Simulation summary

We ran HSE06 ΔSCF on r2SCAN geometries on a Ga atom (with a share of the trapped electrons; neighbours O at 1.87, 1.89 and 1.91 Å; nearest metal Ga at 2.42 Å; 1.61 Å from the defect) at an O vacancy holding one H (charge -1; as H on metal; the missing O was bonded to 2 Ga and 1 Zn; nearest metals Ga at 1.6 Å, Ga at 1.6 Å, Zn at 2.3 Å, Ga at 2.9 Å and Ga at 3.1 Å) in amorphous oxide of Ga and Zn in the atomic ratio 5:1 (remark: not checked against measurements; a learned potential made the glass; metals trap two of the electrons; without the cell's charged background, about 0.2 eV higher per unit of positive charge) and found that its Ga 2p core-level shift (CLS) from the mean Ga binding energy in the pristine film is -0.65 eV.
When a Ga atom (neighbours O at 1.84, 1.88 and 1.98 Å; H at 1.61 and 1.78 Å; nearest metal Ga at 3.06 Å; 1.58 Å from the defect) at an O vacancy holding two H (charge 0; as two H on metals; the missing O was bonded to 3 Ga; nearest metals Ga at 1.6 Å, Ga at 2.0 Å, Ga at 2.1 Å, Ga at 3.0 Å and Ga at 3.6 Å) in amorphous Ga2O3 is calculated with r2SCAN ΔSCF (remark: not checked against measurements; a learned potential made the glass), the Ga 2p core-level shift (CLS) from the mean Ga binding energy in the pristine film is -0.14 eV.
We ran PBEsol ΔSCF on HSE06 geometries on a Ga atom (bonded to 4 N at 1.89 to 2.33 Å and 1 H at 1.94 Å; bonded to the added H; 4.3 Å into the Al0.25Ga0.75N from the interface at the N face (000-1) of GaN) at interstitial H (charge +1; 2.3 Å into the Al0.25Ga0.75N from the interface at the N face (000-1) of GaN) in a stack of fully strained Al0.25Ga0.75N epilayer on GaN(0001) (remark: atoms' shifts narrowly missed their lab check; one small model of the interface; the alloy is an ordered stand-in) and found that its change in the same atom's Ga 2p binding energy on introducing the defect is 1.03 eV, its initial-state Ga 2p binding energy shift relative to the same atom in the defect-free structure is 1.17 eV and its final-state (screening) contribution to the Ga 2p binding energy shift relative to the same atom in the defect-free structure is -0.14 eV.
When a Ga atom (neighbours O at 1.84, 1.85, 1.90, 1.94 and 2.03 Å; nearest metal Zn at 2.98 Å; 2.53 Å from the defect) at interstitial H (charge +1; as a hydroxyl; nearest metals Zn at 2.4 Å, Ga at 2.5 Å, Ga at 2.5 Å, In at 2.7 Å and In at 2.8 Å) in non-crystalline In–Ga–Zn oxide with [In]:[Ga]:[Zn] = 1:4:1 is calculated with HSE06 ΔSCF on r2SCAN geometries (remark: not checked against measurements; a learned potential made the glass; without the cell's charged background, about 0.2 eV higher per unit of positive charge), the Ga 2p core-level shift (CLS) from the mean Ga binding energy in the pristine film is -0.27 eV.
When a Ga atom (neighbours O at 1.88, 1.90, 1.97 and 2.01 Å; H at 1.65 Å; nearest metal Ga at 2.94 Å; 1.65 Å from the defect) at an O vacancy holding one H (charge +1; as H on metal; the missing O was bonded to 2 Ga and 1 Zn; nearest metals Zn at 1.7 Å, Ga at 1.8 Å, Ga at 3.1 Å, Ga at 3.3 Å and Ga at 3.3 Å) in amorphous oxide of Ga and Zn in the atomic ratio 2:1 is calculated with LAK ΔSCF on r2SCAN geometries (remark: not checked against measurements; a learned potential made the glass; without the cell's charged background, about 0.2 eV higher per unit of positive charge), the Ga 2p core-level shift (CLS) from the mean Ga binding energy in the pristine film is 0.08 eV.
When a Ga atom (neighbours O at 1.86, 1.88, 1.94 and 2.10 Å; H at 1.63 Å; nearest metal Zn at 3.12 Å; 1.63 Å from the defect) at an O vacancy holding one H (charge +1; as H on metal; the missing O was bonded to 1 In, 2 Ga and 1 Zn; nearest metals Ga at 1.8 Å, In at 2.0 Å, Ga at 2.6 Å, Zn at 3.1 Å and Ga at 3.2 Å) in non-crystalline In–Ga–Zn oxide with [In]:[Ga]:[Zn] = 3:2:1 is calculated with r2SCAN ΔSCF (remark: not checked against measurements; a learned potential made the glass; without the cell's charged background, about 0.2 eV higher per unit of positive charge), the Ga 2p core-level shift (CLS) from the mean Ga binding energy in the pristine film is 0.00 eV.
We ran PBEsol ΔSCF on HSE06 geometries on a Ga atom (bonded to 2 N at 1.91 to 1.94 Å and 1 Ga at 2.47 Å; 2.5 Å from the defect's centre; 1.4 Å into the GaN from the interface at the Ga face (0001) of GaN) at an N vacancy with added F (charge 0; 0.2 Å into the GaN from the interface at the Ga face (0001) of GaN) in a stack of SiO2/GaN (polar faces) (remark: atoms' shifts narrowly missed their lab check; one small model of the interface) and found that its ΔBE(Ga 2p) vs. the interior average of defect-free GaN is 0.20 eV, its initial-state contribution to the Ga 2p core-level shift relative to the mean line position inside defect-free GaN is 0.47 eV and its core-hole screening term in the gallium 2p photoemission shift from the mean line inside the GaN before the defect is introduced is -0.27 eV.
We ran HSE06 ΔSCF on r2SCAN geometries on a Ga atom (neighbours O at 1.84, 1.85 and 1.88 Å; H at 1.66 Å; nearest metal Ga at 3.10 Å; 1.66 Å from the defect) at an O vacancy holding one H (charge +1; as H on metal; the missing O was bonded to 3 Ga; nearest metals Ga at 1.7 Å, Ga at 2.1 Å, Ga at 2.2 Å, Ga at 3.4 Å and Ga at 3.6 Å) in amorphous oxide of In and Ga in the atomic ratio 1:5 (remark: not checked against measurements; a learned potential made the glass; the structure isn't a minimum in HSE06; without the cell's charged background, about 0.2 eV higher per unit of positive charge) and found that its Ga 2p core-level shift (CLS) from the mean Ga binding energy in the pristine film is 0.77 eV.
We ran HSE06 ΔSCF on r2SCAN geometries on a Ga atom (neighbours O at 1.82, 1.89 and 1.90 Å; H at 1.56 Å; nearest metal Zn at 2.83 Å; 1.56 Å from the defect) at interstitial H (charge -1; as H on metal; nearest metals Ga at 1.6 Å, Ga at 2.4 Å, Zn at 3.0 Å, Zn at 3.2 Å and Zn at 3.3 Å) in amorphous oxide of Ga and Zn in the atomic ratio 1:2 (remark: not checked against measurements; a learned potential made the glass; usually not the lowest form at this charge; includes a lasting rearrangement of the glass; without the cell's charged background, about 0.2 eV higher per unit of positive charge) and found that its Ga 2p core-level shift (CLS) from the mean Ga binding energy in the pristine film is -0.25 eV.
We ran LAK ΔSCF on r2SCAN geometries on a Ga atom (neighbours O at 1.80, 1.82 and 1.86 Å; H at 1.69 Å; nearest metal Ga at 3.15 Å; 1.69 Å from the defect) at an O vacancy with one H 3.2 Å away (charge -1; as H on metal; the missing O was bonded to 3 In and 1 Ga; the metals nearest to the vacant site are Zn at 1.4 Å, In at 1.8 Å, In at 2.3 Å, Ga at 3.0 Å and Ga at 3.5 Å) in low-density amorphous InGaZnO4 (5.53 g/cm³) (remark: not checked against measurements; a learned potential made the glass; metals trap two of the electrons, and in HSE06 such forms are almost never as stable as charge +1; includes a lasting rearrangement of the glass; without the cell's charged background, about 0.2 eV higher per unit of positive charge) and found that its Ga 2p core-level shift (CLS) from the mean Ga binding energy in the pristine film is 0.05 eV.
When a Ga atom (bonded to 5 O at 1.91 to 2.01 Å; 3.7 Å from the defect's centre; 0.6 Å into the amorphous InGaZnO4 from the interface) at a Ga vacancy with added 2 H (charge -1; 2.3 Å into the amorphous InGaZnO4 from the interface) in a stack of amorphous Al2O3 on amorphous InGaZnO4 is calculated with PBEsol ΔSCF on HSE06 geometries (remark: atoms' shifts narrowly missed their lab check; one small model of the interface; includes a wider rearrangement of the stack; an unsure alignment; the passivant doesn't stay bonded at the defect), the Ga 2p binding energy shift relative to the average inside the defect-free amorphous InGaZnO4 is -0.33 eV, the initial-state part of ΔEB(Ga 2p) w.r.t. the mean EB of interior sites in amorphous InGaZnO4 with the defect absent is -0.48 eV and the ΔBE(Ga 2p), final-state component, w.r.t. avg. BE inside defect-free a-InGaZnO4 is 0.15 eV.